Crystal, Case, Theory, Result
lone Fe atom on free-standing graphene with a six-atom hole made by deleting a single ring, where it lands, r²SCAN+rVV10, atoms-in-molecules (AIM) charge on Fe 1.01 e; Hirshfeld-partitioned spin magnetization on Fe 3.04 Bohr magnetons; net spin moment 2 Bohr magnetons; minimum Fe–C distance 1.91 angstrom
one Fe atom on free-standing monolayer 1H-MoS2 with one S vacancy in the upper face, where it lands from above, r²SCAN+rVV10, atoms-in-molecules (AIM) charge on Fe 0.49 e; Hirshfeld-partitioned spin magnetization on Fe 3.33 Bohr magnetons; net spin moment 4 Bohr magnetons; minimum Fe–Mo distance 2.56 angstrom